Within DFT (PBEsol), a (110) slab of AuGaAl [No. 99] (12.9 Å film) is found to have a surface energy γ of 0.82 J m⁻².
Within DFT-LDA, the (010) surface of M'-YTaO4 [P2/c] (16.6 Å film) (remark: doubtful: it includes the strain energy of another functional's geometry) is found to have a surface energy γ of 1.02 J m⁻².
A (11-20) slab of Zn2SeTe [No. 156] (8.4 Å film) was studied in r²SCAN+D3(BJ) (remark: doubtful: it includes the strain energy of another functional's geometry), where its surface energy γ equals 0.40 J m⁻².
A (10-10) slab of Al6As5P [No. 157] (18.1 Å film) was studied in DFT (PBE), where its surface energy γ equals 0.65 J m⁻².
A (010) slab of Y2Sc3N5 [No. 71] (7.0 Å film) was studied in DFT (PBEsol), where its surface energy γ equals 1.17 J m⁻².
Within DFT (PBEsol), the (100) surface of orthorhombic NiGe [Pnma] (5.4 Å film) (remark: doubtful: it includes the strain energy of another functional's geometry) is found to have a surface energy γ of 1.87 J m⁻².
Within DFT (PBEsol), a (001) slab of zirconium titanate [No. 88] (10.4 Å film) is found to have a surface energy γ of 1.07 J m⁻².
Within PET-OMAD-S (machine-learned potential), a (11-20) slab of EuGe2-type barium disilicide (10.2 Å film) is found to have a surface energy γ of 0.53 J m⁻².
The (11-20) surface of MgCdSSe [P3m1] (8.3 Å film) was studied in r2SCAN meta-GGA (remark: doubtful: it includes the strain energy of another functional's geometry), where its surface energy γ equals 0.46 J m⁻².
Within DFT (PBE), the (110) surface of NbWCr2N2 [P4mm] (6.4 Å film) (remark: doubtful) is found to have a surface energy γ of 2.07 J m⁻².
A (100) slab of Te2Se [No. 5] (18.0 Å film) was studied in DFT (PBEsol), where its surface energy γ equals 0.23 J m⁻².
Within MEAM (force field), a (110) slab of osbornite (titanium nitride) (7.4 Å film) is found to have a surface energy γ of 2.49 J m⁻².
A (11-20) slab of In2CS [No. 160] (5.8 Å film) was studied in DFT (PBE), where its surface energy γ equals 0.81 J m⁻².
Within DFT (PBE), a (11-20) slab of ZnHfSb2 [No. 160] (4.5 Å film) is found to have a surface energy γ of 0.22 J m⁻².
A (010) slab of Ti3MoCN [No. 44] (8.4 Å film) was studied in PET-OMat-S (machine-learned potential), where its surface energy γ equals 1.80 J m⁻².
Within DFT (PBEsol), a (11-20) slab of w-boron nitride [No. 186] (8.9 Å film) is found to have a surface energy γ of 2.57 J m⁻².
Within WC, the (110) surface of Th [Fm-3m] (7.0 Å film) (remark: doubtful: it includes the strain energy of another functional's geometry) is found to have a surface energy γ of 1.39 J m⁻².
Within DFT-LDA, a (11-20) slab of Mo3CrN4 [No. 187] (5.6 Å film) (remark: doubtful: it includes the strain energy of another functional's geometry) is found to have a surface energy γ of 2.86 J m⁻².
Within DFT-LDA, the (001) surface of VSi2 [Fddd] (10.4 Å film) is found to have a surface energy γ of 2.38 J m⁻².
Within DFT (PBE), the (010) surface of In3GaSb4 [Cm] (9.2 Å film) is found to have a surface energy γ of 0.35 J m⁻².
Within MACE-MPA-0+D3(BJ) (machine-learned potential), a (11-20) slab of In3P2As [No. 156] (8.3 Å film) is found to have a surface energy γ of 0.71 J m⁻².
A (11-20) slab of GeSi3C3Sn [No. 156] (8.4 Å film) was studied in PBE+D3 (remark: doubtful: it includes the strain energy of another functional's geometry), where its surface energy γ equals 1.11 J m⁻².
Within r2SCAN meta-GGA, the (100) surface of T′-La2CuO4 [I4/mmm] (9.9 Å film) (remark: doubtful: it includes the strain energy of another functional's geometry) is found to have a surface energy γ of 1.11 J m⁻².
Within r2SCAN meta-GGA, a (010) slab of tantala [No. 59] (13.0 Å film) (remark: doubtful: it includes the strain energy of another functional's geometry) is found to have a surface energy γ of 0.81 J m⁻².